DFT results

According to r2SCAN, Ta4FeGe3 (space group I4/mcm) has a net magnetization of 0.35 μB/atom.

At the r2SCAN level, CrCo5 (space group #8) shows a net magnetization of 0.92 μB/atom.

According to r2SCAN, Ti3Cu4Si4 (space group #71) has a net magnetization of 0.12 μB/atom.

At the r2SCAN level, Au2MnAl (space group #225) shows a net magnetization of 1.03 μB/atom. When Au2MnAl (Fm-3m) is measured, the saturation moment per atom is 1.05 μB (L21, spontaneous magnetisation at 4.2 or 5 K).

At the r2SCAN+U level, CsBa2Cr2F11 (space group #139) shows a net magnetization of 0.00 μB/atom.

According to r2SCAN, Y4CoRh (space group C2/c) has a net magnetization of 0.03 μB/atom.

According to r2SCAN, Ba2MnTiS6 (space group #166) has a net magnetization of 0.00 μB/atom.

At the r2SCAN level, TlMnVSe3 (space group #63) shows a net magnetization of 0.00 μB/atom.

According to r2SCAN+rVV10, Tl2Ac2NpS6 (space group #12) has a net magnetization of 0.00 μB/atom.

According to r2SCAN, WCr22C6 (space group #225) has a net magnetization of 0.00 μB/atom.

According to r2SCAN, Mg2ZnNpO6 (space group #146) has a net magnetization of 0.10 μB/atom.

At the r2SCAN level, K3NaMg2F9 (space group P-3m1) shows a net magnetization of 0.07 μB/atom.

According to r2SCAN, ZrFe10Si2 (space group #71) has a net magnetization of 1.81 μB/atom.

According to r2SCAN+U, Bi2CoPd3O8 (space group #2) has a net magnetization of 0.00 μB/atom.

At the r2SCAN level, Ti8PdSi2Sb4 (space group #121) shows a net magnetization of 0.00 μB/atom.

According to r2SCAN+U+rVV10, C3H11MnNO8P2 (space group #2) has a net magnetization of 0.00 μB/atom.

At the r2SCAN level, BaBeNpS4 (space group #11) shows a net magnetization of 0.43 μB/atom.

At the r2SCAN level, Sc2ZrZn6 (space group #191) shows a net magnetization of 0.10 μB/atom.

At the r2SCAN level, PbVTeO6 (space group #163) shows a net magnetization of 0.00 μB/atom.

At the r2SCAN level, NpNi (space group #227) shows a net magnetization of 0.00 μB/atom.

According to r2SCAN+U, BaV(PO4)2 (space group P-1) has a net magnetization of 0.08 μB/atom.

At the r2SCAN+U level, KTl2CeBr6 (space group #14) shows a net magnetization of 0.10 μB/atom.

At the r2SCAN level, La5AgPb3 (space group #193) shows a net magnetization of 0.22 μB/atom.

At the r2SCAN level, YZrFe10 (space group #47) shows a net magnetization of 1.95 μB/atom.